Crystal  Case  Functional  Minimum Ge-Rh distance from the solute [Å]  Bader charge of the Ge solute [e]  Voronoi volume V$_V$ of solute Ge [Å^3]
Ge impurity at the Σ5 (210)[001] symmetric tilt grain boundary in face-centered cubic Rh  most energetically favourable site, 1 impurity atom per 0.81 nm²  r2SCAN meta-GGA  2.35  0.49  14.1